Calculated properties

bare Ru(0001), reaction Hf(NEtMe)4 → C12H31HfN4* + H* (by C-H scission; Hf(NEtMe)4 = tetrakis(ethylmethylamido)hafnium) at a full inhibitor layer of 3-hexyne (bound by hexyne → C6H9* + ½ H2; 3.2 per nm²), 1.57 nm² cell
functional: r2SCAN+rVV10
interatomic distance between the reacting carbon and hydrogen atoms at the transition state: 1.54 Å
interatomic distance between the reacting hydrogen and ruthenium atoms at the transition state: 2.48 Å
interatomic distance between the reacting carbon and ruthenium atoms at the transition state: 2.31 Å

bare W(110) slab, reaction Hf(NMe2)4 → C8H23HfN4* + H* (by C-H scission; Hf(NMe2)4 = tetrakis(dimethylamido)hafnium) at a full inhibitor layer of iodoethane (bound by EtI → C2H4* + I* + ½ H2; 2.7 per nm²), less one molecule per cell,, 1.48 nm² surface unit cell
functional: r2SCAN+rVV10
remark: the inhibitors move aside, over an unknown barrier; the reference layer relaxed to a lower form
interatomic distance between the reacting carbon and hydrogen atoms at the transition state: 1.41 Å
interatomic distance between the reacting hydrogen and tungsten atoms at the transition state: 1.79 Å
interatomic distance between the reacting carbon and tungsten atoms at the transition state: 2.38 Å

bare Cu(111) slab, reaction Hf(NMe2)4 → C8H23HfN4* + H* (by C-H scission; Hf(NMe2)4 = tetrakis(dimethylamido)hafnium) at a full inhibitor layer of methanesulfonic acid (bound by MeSO3H → CH3SO3* + ½ H2; 5.4 per nm²), less one molecule per cell,, 1.48 nm² surface unit cell
functional: r2SCAN+rVV10
remark: an unconfirmed saddle; the inhibitors move aside, over an unknown barrier; the reference layer relaxed to a lower form
interatomic distance between the reacting carbon and hydrogen atoms at the transition state: 1.47 Å
interatomic distance between the reacting hydrogen and copper atoms at the transition state: 2.54 Å
interatomic distance between the reacting carbon and copper atoms at the transition state: 3.28 Å